wurtzite GaN (P63mc), Ca on Ga's site next to Mn on Ga's site, charge 0, spin 3/2, about Cs symmetry, nucleus: Mn with 4 N at 1.77 to 1.93 Å, part of the defect and with the most spin
functional: DD-PBE0 on HSE06 geometries
remark: transition-metal guests' couplings missed their lab check; the orbital term is left out, and may be large
⁵⁵Mn isotropic hyperfine coupling constant: -86.6 MHz
dipolar part T of the ⁵⁵Mn hyperfine interaction (A∥ = a_iso + 2T): -42.2 MHz